Calculated properties

r2SCAN gives B2 Hf2 Ru5 Ta1 (No. 127) a nearest-neighbour bond length d(Ru–B) of 2.21 Å, a nearest-neighbour bond length d(Ta–Ru) of 2.65 Å and a nearest-neighbour bond length d(Hf–B) of 2.70 Å.

r2SCAN gives Ga1 Ge3 Y4 (No. 25) (remark: metallic, and in good metals electrons carry most of the heat) a carrier thermal conductivity at 300 K according to the Wiedemann–Franz law of 22 W/(m K), a Pugh's ratio B/G of 1.38, a longitudinal sound velocity of 5.30 km/s, a shear wave velocity of 3.22 km/s, an average acoustic velocity of 3.55 km/s, a Θ_D of 372 K and a minimum phonon thermal conductivity of 0.81 W/(m K).